Hf2MoC3 in P-3m1, #164 was studied in r²SCAN, where its ρλ along the worst axis equals 29.2 ×10⁻¹⁶ Ω m².
Within r²SCAN, PdAg2Au in I4/mmm, #139 is found to have a ρλ along the worst axis of 11.2 ×10⁻¹⁶ Ω m².
Nb4VSn2 in R-3m was studied in r²SCAN, where its ρλ along the worst axis equals 31.4 ×10⁻¹⁶ Ω m² and its current spin polarization equals 36 %.
MgRh2P2 in I4/mmm, #139 was studied in r²SCAN, where its ρλ along the worst axis equals 45.0 ×10⁻¹⁶ Ω m².
UHfN2 in R-3m, #166 was studied in r²SCAN, where its ρλ along the worst axis equals 17.1 ×10⁻¹⁶ Ω m² and its current spin polarization equals -14 %.
BaNiCuZn in R3m, #160 was studied in r²SCAN, where its ρλ along the worst axis equals 37.1 ×10⁻¹⁶ Ω m².
Within r²SCAN, SnIrO4 in Cmmm is found to have a ρλ along the worst axis of 217 ×10⁻¹⁶ Ω m².
Within r²SCAN, Cr2MnB2 in P4/mbm, #127 is found to have a ρλ along the worst axis of 41.0 ×10⁻¹⁶ Ω m².
Within r²SCAN, Ti2PtGa in P4/mmm, #123 is found to have a ρλ along the worst axis of 22.9 ×10⁻¹⁶ Ω m².
Within r²SCAN, Ta2Nb4C3S3 in C2/c, #15 is found to have a ρλ along the worst axis of 38.7 ×10⁻¹⁶ Ω m².
BaCa2Ag2Sn2 in R-3m, #166 was studied in r²SCAN, where its ρλ along the worst axis equals 208 ×10⁻¹⁶ Ω m².
Within r²SCAN, BaRhAl11 in C2/m is found to have a ρλ along the worst axis of 20.7 ×10⁻¹⁶ Ω m².